First-principles data

Fe3Pt2Ni2 (P-1) was studied in LDA, where its mean density of states in a window of roughly ±0.4 eV centred on EF equals 1.133 states/eV per atom, its spin polarisation in the vicinity of the Fermi level equals -28.83 % and its maximum spin magnetic moment on a single atom equals 2.709 Bohr magnetons.
Within r²SCAN, ZrCu2S3 (#12) is found to have an E_f of -1.05 eV atom⁻¹.
The (010) surface plane of Mg2CaS3 (#71) (d_slab = 13.5 Å) was studied in PET-OMat-S (machine-learned potential), where its surface energy γ equals 0.35 J m-2.
A neutral Pt vacancy in Ca2PtAl3 (P63/mmc) (36-atom cell, from the pure elements) was studied in PET-OMAD-S (machine-learned potential), where its formation energy equals 4.13 eV.
The (110) surface of SrAg2Al2 (P4/nmm) (4.4 Å film) was studied in HSE (remark: doubtful: it includes the strain energy of another functional's geometry), where its surface energy γ equals 0.85 J m-2.
Within GGA-PBEsol, Pb substituting for Cu in Cu2ZnGeTe4 (I-42m) (1 in 8) is found to have a ΔE_sub of 1.20 eV.
Within LDA, the (10-10) surface plane of SnZrHf (#189) (d_slab = 20.0 Å) (remark: doubtful: it includes the strain energy of another functional's geometry) is found to have a surface energy γ of 2.06 J m-2.
ordered LuMo0.5W0.5N3 (#146) was studied in SevenNet-0 (machine-learned potential), where its volume equals 12.5 A^3/atom.
Within HSE, the (11-20) surface plane of YKO2 (#194) (d_slab = 3.4 Å) is found to have a surface energy γ of 0.85 J m-2.
Within WC, a Si_Al^{×} center in Al2LaSi2 (#139) (45-site supercell, all Δμ = 0 relative to the elemental phases) (remark: doubtful: it includes the strain energy of another functional's geometry) is found to have a formation energy of 0.82 eV.
A two-dimensional (2D) nanosheet of CdAt2 (#164) (2-layer slab) was studied in rev-vdW-DF2, where its electron affinity (EA) equals 4.36 eV.
The (110) surface plane of BiCuSF2 (#63) (d_slab = 7.3 Å) was studied in HSE, where its theoretical direct gap Eg,dir equals 3.601 eV.
Within optPBE-vdW, ZnHf5Sb3 (#193) is found to have a mean density of states in a window of roughly ±0.4 eV centred on EF of 0.481 states/eV per atom.
Within HSE, a V_Sb^{×} center (7-fold site) in ZrLa3Sb5 (#193) (36-site supercell, all Δμ = 0 relative to the elemental phases) (remark: doubtful: it includes the strain energy of another functional's geometry) is found to have a formation energy of 1.78 eV.
A sheet of Sb2SSeI2 (Pm) (2 layers) was studied in rVV10, where its average distance from each atom to its closest neighbor equals 2.850 Å, its thickness d from the bottommost to the topmost atom equals 11.01 Å and its average interlayer spacing equals 6.894 Å.
Within r²SCAN, a Pb_Bi center (site 2 of 2) in Bi3La4Te (#139) (6.67% Pb substitution) is found to have a mean density of states in a window of roughly ±0.4 eV centred on EF of 0.308 states/eV per atom.